First-principles data

r2SCAN+rVV10 gives a Sn dopant on a Se site in alpha-GeSe (space group Pnma, #62) a shortest Sn–Ge bond length, q = +4 of 2.68 Å, a Sn off-site displacement, q = +4 of 1.86 Å, a shortest Sn–Ge bond length, q = +2 of 2.66 Å and a Sn off-site displacement, q = +2 of 0.88 Å.